DFT results

| formula | symmetry | case | method | result |
|---|---|---|---|---|
| IrNiSi | P63/mmc | - | DFT (LDA) | density of states at the Fermi level 0.561 states/eV per atom |
| ReSSe | - | 2D slab | DFT-PBEsol | density of states at the Fermi level 0.499 states/eV per atom |
| MoSi2 (molybdenum disilicide) | P6/mmm, no. 191 | - | revPBE | density of states at the Fermi level 0.501 states/eV per atom; energy relative to the P6222 phase 617.1 meV per atom |
| Ge2NbSi2TaTi2 | Pmm2, no. 25 | under biaxial strain of +2% in the (010) plane, other dimensions fixed | DFT-PBEsol | density of states at the Fermi level 0.518 states/eV per atom |